Computed values

When BaMg₂P₂O₈ (P3̄) is calculated with WC, the Hill shear modulus is 22.37 GPa, the Hill Young's modulus E_H is 61.03 GPa, the second-order elastic constant C11 is 110.6 GPa, the second-order elastic constant C12 is 61.82 GPa and the second-order elastic constant C13 is 57.12 GPa.

When half-Heusler TiRhSb (F-43m) is calculated with PET-OMat-S (machine-learned potential), the Hill shear modulus is 49.94 GPa, the Hill Young's modulus E_H is 134.7 GPa, the second-order elastic constant C11 is 206.4 GPa, the second-order elastic constant C12 is 119.8 GPa, the second-order elastic constant C44 is 54.91 GPa and the Poisson's ratio ν_H in the Hill approximation is 0.349.